Simulation summary

YSiGe (P-6m2), ordered, space group P-6m2, 100% unlike pairs by AM05 (remark: doubtful: it includes the strain energy of another functional's geometry) => total energy with respect to the P6/mmm-ordered phase 5.934 meV atom⁻¹